DFT results

optB88-vdW on rev-vdW-DF2 geometries run on pristine Ni(111), ordered monolayer of the amine C10H6F17N (R-NH2 → RNH2*, R = 1H,1H,2H,2H-perfluorodecyl), 3.21 molecules/nm², 1 per cell (remark: not checked against measurements; uncertain by about 0.2 μB) finished: spin moment change Δms of the FM slab on coating = -0.2 μB per molecule
rev-vdW-DF2 run on pristine Co(0001), ordered monolayer of the alkyne C20H38 (R-C≡CH → RCC* + ½ H2, R = octadecyl), 4.76 molecules/nm², 1 per cell (remark: not checked against measurements; uncertain by about 0.2 μB) finished: spin moment change Δms of the FM slab on coating = -1.9 μB per molecule